Computed values

Within HSE, the inner-shell 1s electrons of O atoms in Ag2GeO3 [P2_12_12_1] is found to have a BE relative to the VBM of 528.38 eV. Within HSE06 with spin–orbit coupling, electron transport in BeSiAsP [Cc] is found to have a (PF/τ)_max (300 K) of 11 ×10¹⁰ W/(m K² s), a (PF/τ)_max (600 K) of 30 ×10¹⁰ W/(m K² s) and a (PF/τ)_max (900 K) of 56 ×10¹⁰ W/(m K² s). Gd2O2Se [P-3m1] was studied in r²SCAN, where its one-dimensional rms displacement of Gd atoms at 298 K equals 0.065 angstrom, its one-dimensional rms displacement of O atoms at 298 K equals 0.076 angstrom and its one-dimensional rms displacement of Se atoms at 298 K equals 0.074 angstrom. ordered Ga1.5Al0.5O3 [P-1] was studied in r²SCAN, where its orientation-averaged linear CTE (1300 K) equals 7.3 ppm/°C. Within r²SCAN+rVV10, As2P [C2/m] (at 300 K) is found to have a median heat-carrier speed in the least thermally conductive direction of 1.1 km/s and a median lifetime of phonons carrying heat along the worst-conducting direction of 35 ps. Electrons in InNbO4 [Pnc2] was studied in HSE06 with spin–orbit coupling, where its S (600 K, doping 1e+18 cm⁻³) equals -802 uV/K, its S (600 K, doping 1e+19 cm⁻³) equals -603 uV/K, its S (600 K, doping 1e+20 cm⁻³) equals -405 uV/K and its S (600 K, doping 1e+21 cm⁻³) equals -209 uV/K. Within r²SCAN, LaZn2PN4 [I-42m] is found to have an ordinary index of refraction no (E ⊥ c) of 2.541 and a nc of 2.434. ordered Ge0.125Si0.875O2 [P3_121] was studied in r²SCAN (remark: signs depend on the cell's orientation), where its piezoelectric polarisation per unit strain, e11 equals 0.18 C/m² and its piezoelectric polarisation per unit strain, e14 equals 0.07 C/m². VSe [P6_3/mmc] (at 300 K) was studied in r²SCAN, where its phonon thermal conductivity (κph) equals 18 W/(m·K), its isotopically pure lattice thermal conductivity equals 19 W/(m·K), its lattice thermal conductivity κL for 100 nm grains equals 13 W/(m·K), its lattice thermal diffusivity αL equals 8.6 mm²/s, its CV equals 2.11 MJ/(m³ K) and its heat-capacity-weighted anharmonic linewidth-to-frequency ratio in percent equals 0.63. Pt5AlP [P4/mmm] was studied in PBEsol with spin–orbit coupling, where its TCR at 300 K equals 0.35 % per K, its ρ(77 K) equals 4.4 uOhm cm, its lowest 8 nm nanowire resistivity among the three axes at 300 K equals 51 uOhm cm, its 300 K current-weighted mean free path of conduction electrons equals 21 nm, its Drude momentum relaxation time at 300 K equals 28 fs and its electronic thermal conductivity from the Wiedemann–Franz law at 300 K equals 33 W/(m·K). Valence-band holes in rhombohedral PrZnPO was studied in r²SCAN with spin–orbit coupling, where its (PF/τ)_max (300 K) equals 9.7 ×10¹⁰ W/(m K² s), its (PF/τ)_max (600 K) equals 21 ×10¹⁰ W/(m K² s) and its (PF/τ)_max (900 K) equals 30 ×10¹⁰ W/(m K² s). ScInTe3 [Cmc2_1] was studied in r²SCAN and r²SCAN+rVV10, where its ωLO,max equals 241 1/cm. Sn2O3 [C2/m] was studied in r²SCAN+rVV10 and r²SCAN, where its ⟨ħω_LO⟩ equals 65 meV. Within r²SCAN, ZnGeO3 [Pnma] (at 600 K) is found to have a cubic-to-harmonic force ratio in percent at classical thermal displacements of 19, a percent 4-phonon contribution to τ⁻¹ of heat-carrying phonons of 24 and a Wigner coherence term as a percentage of total κL of 29. Within r²SCAN, calcite-type GaBO3 [R-3c] is found to have a frequency of the most intense Raman mode of 1251 1/cm, a Raman peak area percent (strongest line) of 31, a Raman scattering efficiency of the most intense mode of 7.4 ×10⁻⁹ per cm per sr, a summed Raman efficiency ΣS_i (all peaks) of 24 ×10⁻⁹ per cm per sr and an average electronic dielectric constant of 3.46. ordered Hf0.5Zr0.5Se0.5S2.5 [Pm] (at 600 K) was studied in r²SCAN+rVV10, where its median group speed of heat-carrying modes in the direction of best heat conduction equals 2.4 km/s and its median lifetime of the phonons responsible for heat conduction along the easiest heat-flow direction equals 11 ps.